Calculated properties

Compound, Space group, Method, ρ [g/cm³], Mean distance to the closest neighbouring atom [Å], Lattice constant a [Å], Unit-cell parameter b [Å], Lattice parameter c [Å], Lattice parameter β (conventional cell) [°]
monoclinic ordered Sn0.5Ge0.5S, P21/m, rev-vdW-DF2, 4.635, 2.520, 4.306, 3.857, 11.02, 90.30